Calculated properties

Ru in P63/mmc, [10-10] compression with full transverse and shear relaxation
functional: r2SCAN
remark: past the first instability in r2SCAN
shortest Ru–Ru bond length at peak stress among bonds present in the unstrained crystal: 2.52 angstrom
max. Ru-Ru interatomic distance at max. stress (zero-strain neighbor list): 2.92 angstrom

ruthenium incorporated on aluminum sites at the Σ9 symmetric tilt GB (plane (221), rotation axis [1-10]) in CsCl-type RuAl, solute coverage of 3.75 nm⁻²
functional: r2SCAN
shortest ruthenium-ruthenium distance: 2.41 angstrom
minimum Ru-Al distance: 2.74 angstrom
Bader charge of the Ru solute: -0.68 e
expansion normal to the boundary relative to the clean boundary: 0.11 angstrom